Simulation summary

At the DFT (PBEsol) level, Al substituting for Si (5-fold site) in CaZrFe4Si4 (P4/mmm) (1 in 16) (remark: doubtful) shows an average of the 5 shortest interatomic distances from the doping site of 2.329 Å. According to DFT (r2SCAN), tungsten-site bismuth (BiW) (site 3 of 3) in HfW$_3$N$_2$ (P4mm, no. 99) (x_Bi = 4.17%) (remark: doubtful: the cell's symmetry or starting geometry may have kept it from a lower structure) has an average of the 5 shortest interatomic distances from the doping site of 2.487 Å. At the hybrid DFT (HSE06) level, lithium-site lead (PbLi) in LiBaBO$_3$ (P2$_1$/c, no. 14) (1/4 substitution) (remark: doubtful: a label or description may not fit the structure that was computed) shows an average of the 5 shortest interatomic distances from the doping site of 2.591 Å.